DFT results

r2SCAN+rVV10 predicts that a C atom (in C4H10AlO; bonded to 3 H and Al) of the adsorbed product of the step O-H* + AlMe2(OiPr) → O-AlMe(OiPr)* + CH4 on non-crystalline HfO2 carrying 6.7 OH per nm² of surface (coverage 0.84 per nm²) (remark: one small patch, and a learned potential made the glass; the product may have lower forms) has a smallest bond length d(C–H) of 1.09 Å, a longest C–H bond of 1.10 Å, a d(C–Al) of 1.95 Å and a vertical position with respect to the top non-H surface atom prior to adsorption of 1.0 Å.